Simulation summary

pristine (0001) facet of alpha-Al2O3, band of the rock of CH3 bonded to N (the 2nd highest in wavenumber of 4 such; one mode per cell) at the reacting site after the step SiMe2(NMe2)2 → SiMe2(NMe2)* + NMe2*, 1.4 nm² per periodic cell | DFT (PBEsol) (remark: not checked against measurements; other bonds also changed, which the equation doesn't show; the product may have lower forms) | IR band intensity per simulation cell (electric field along the surface normal): 1.8 km/mol
H/Si(100)-(2×1) at 1 ML coverage (one H on each dimerized Si), band of the antisymmetric deformation of CH3 bonded to N (4 modes per cell) at the reacting site after the step Si-H* + Mo(NtBu)2(NMe2)2 → Si-Mo(NtBu)2(NMe2)* + HNMe2, 1.2 nm² per periodic cell | DFT (PBEsol) (remark: not checked against measurements; the product may have lower forms) | IR band intensity per simulation cell (electric field along the surface normal): 2.6 km/mol
Q³ α-cristobalite SiO2(101) surface (4.9 SiOH nm⁻²), band of the bend of OH bonded to Si (mixed with the Si-O stretch of OH bonded to Si; motion of the slab's own bonds; the higher in wavenumber of 2 such; 2 modes per cell) at the reacting site before the step O-SiMe3* + AlMe3 → O-AlMe2* + SiMe4 (earlier: SiMe3(NMe2) binds at O-H and loses NMe2 as HNMe2), 1.6 nm² per periodic cell | DFT (PBEsol) (remark: not checked against measurements; rough, from few k-points) | infrared intensity per cell, sum of the two in-plane polarizations: 230 km/mol
(0001) surface of β-Si3N4 bearing 6.0 NH2 and 6.0 NH per square nanometer, band of the N-H stretch of weakly hydrogen-bonded NH bonded to two Si (one mode per cell) at the reacting site after the step N-HfCl3* + N2H4 → N-HfCl2(NHNH2)* + HCl (earlier: HfCl4 binds at N-H and loses Cl as HCl), 1.5 nm² per periodic cell | r²SCAN+rVV10 (remark: not checked against measurements; the product may have lower forms) | IR band intensity per simulation cell (electric field along the surface normal): 17 km/mol
(10-10) surface of AlN with one NH2 group bonded to each outermost aluminum and one hydrogen atom to each outermost nitrogen, band of the antisymmetric N-C stretch of CH3 bonded to N (mixed with the rock of CH3 bonded to N; the lower in wavenumber of 2 such; one mode per cell) at the reacting site after the step N-H* + Hf(NMe2)4 → N-Hf(NMe2)3* + HNMe2, 0.9 nm² per periodic cell | rev-vdW-DF2 (remark: not checked against measurements; the product may have lower forms) | IR band intensity per simulation cell (electric field along the surface normal): 0.8 km/mol
H-saturated Si0.5Ge0.5(100)-(2×1) with one H per dimerized surface atom, band of the Si-H stretch of SiH bonded to two Ge and Si (one mode per cell) at the reacting site after the step Si-H* + Hf(NMe2)4 → Si-Hf(NMe2)3* + HNMe2, 1.2 nm² per periodic cell | r²SCAN+rVV10 (remark: not checked against measurements; one random arrangement of the alloy; the product may have lower forms) | IR band intensity per simulation cell (electric field along the surface normal): 19 km/mol
Ru(0001) + 1/4 ML O (hcp hollows, 2×2), band of the antisymmetric Ru-C stretch of CH bonded to two C and Ru (mixed with the skeletal bend at CH bonded to two C and Ru; the higher in wavenumber of 2 such; one mode per cell) at the reacting site after the step RuCp2 → C10H9Ru* + H* (RuCp2 dissociates at a C-H bond of a ring), 1.0 nm² per periodic cell | rev-vdW-DF2 (remark: not checked against measurements; the product may have lower forms) | IR band intensity per simulation cell (electric field along the surface normal): 0.1 km/mol
bare monoclinic ZrO2(-111), band of the Hf-Cl stretch of Cl bonded to Hf (one mode per cell) at the reacting site after the step HfCl3* → HfCl2* + Cl* (earlier: HfCl4 dissociates at its bond to Cl), 1.3 nm² cell | DFT (PBEsol) (remark: not checked against measurements; the product may have lower forms; less sure, as it couples to atoms that were held) | IR band intensity per simulation cell (electric field along the surface normal): 7.5 km/mol
Ge(110) covered with hydrogen except at the reacting site, band of the antisymmetric stretch of H bonded to B and Ge (one mode per cell) at the reacting site after the step B2H6(g) → BH3* + BH3(g) (at two bonded surface atoms (bare Ge and bare Ge)), 1.4 nm² per periodic cell | rev-vdW-DF2 (remark: not checked against measurements; the product may have lower forms) | IR band intensity per simulation cell (electric field along the surface normal): 14 km/mol
bare TiN(100), band of the antisymmetric Ti-N stretch of N bonded to Mo and five Ti (the lower in wavenumber of 2 such; one mode per cell) at the reacting site after the step MoO2Cl2 → MoO2Cl* + Cl*, 1.2 nm² cell | rev-vdW-DF2 (remark: not checked against measurements; the product may have lower forms) | IR band intensity per simulation cell (electric field along the surface normal): 0.0 km/mol
a-InGaZnO4 (6.9 OH/nm²), band of the bend of OH bonded to Ga and In (the 4th highest in wavenumber of 4 such; one mode per cell) at the reacting site before the step O-H* + O-AlCl2* → (O)2AlCl* + HCl (earlier: AlCl3 monomer binds at O-H and loses Cl as HCl), 1.2 nm² per periodic cell | DFT (PBEsol) (remark: not checked against measurements; one small patch, and a learned potential made the glass; other bonds also changed, which the equation doesn't show) | IR band intensity per simulation cell (electric field along the surface normal): 0.5 km/mol
bare (111)-oriented Cu, band of the C-H stretch of CH bonded to two C (one mode per cell) at the reacting site after the step RuCp2 → Ru(C5H5)* + C5H5*, 0.9 nm² per periodic cell | rev-vdW-DF2 (remark: not checked against measurements; the product may have lower forms) | IR band intensity per simulation cell (electric field along the surface normal): 0.0 km/mol
bare (111)-oriented Ir, band of the antisymmetric deformation of CH3 bonded to N (mixed with the umbrella of CH3 bonded to N; the higher in wavenumber of 2 such; 16 modes per cell) at the reacting site after the step Ti(NMe2)4 → Ti(NMe2)3* + NMe2*, 1.0 nm² per periodic cell | r²SCAN+rVV10 (remark: not checked against measurements; the product may have lower forms) | IR band intensity per simulation cell (electric field along the surface normal): 14 km/mol
a-HfO2 (6.7 OH/nm²), band of the O-H stretch of weakly hydrogen-bonded OH bonded to two Hf (the lower in wavenumber of 2 such; one mode per cell) at the reacting site after the step O-H* + HfCl4 → O-HfCl3* + HCl, 1.2 nm² per periodic cell | r²SCAN+rVV10 (remark: not checked against measurements; one small patch, and a learned potential made the glass; the product may have lower forms) | IR band intensity per simulation cell (electric field along the surface normal): 69 km/mol
clean Si0.75Ge0.25(001)-2×1, band of the symmetric Si-H stretch of SiH3 bonded to Si (one mode per cell) at the reacting site after the step SiH4(g) → SiH3* + H* (at the two atoms of one dimer (bare Si and bare Si)), 2.4 nm² cell | r²SCAN+rVV10 (remark: not checked against measurements; the product may have lower forms) | IR band intensity per simulation cell (electric field along the surface normal): 4.9 km/mol
zinc-blende ZnS(110), with one H2S for each top Zn, a third of them split into SH and H, band of the bend of SH bonded to Zn (one mode per cell) at the reacting site before the step S-H* + MoO2Cl2 → S-MoO2Cl* + HCl, 1.2 nm² cell | r²SCAN+rVV10 (remark: not checked against measurements) | IR band intensity per simulation cell (electric field along the surface normal): 4.1 km/mol
bare (110)-oriented Mo, band of the Al-C stretch of CH3 bonded to Al (one mode per cell) at the reacting site after the step AlMe3 → AlMe2* + Me*, 1.1 nm² per periodic cell | rev-vdW-DF2 (remark: not checked against measurements; the product may have lower forms) | IR band intensity per simulation cell (electric field along the surface normal): 13 km/mol